Simulation summary

[transition-state theory on r2SCAN+rVV10] otherwise H-covered Si(001)-2×1 with unrebonded SB steps, reaction NH3(g) → NH2* + H* (dissociative adsorption) at two neighbouring atoms of a step's edge (bare Si and bare Si), 4.73 nm² cell (remark: this method missed its lab check on barriers; a spin crossing wasn't calculated): log10 of the rate constant in s⁻¹ from the adsorbed state at 400 °C = 10.7, log10 of the rate constant in s⁻¹ from the adsorbed state at 600 °C = 11.2, log10 of the rate constant in s⁻¹ from the adsorbed state at 800 °C = 11.5, log10 of the rate constant in s⁻¹ from the adsorbed state at 1000 °C = 11.7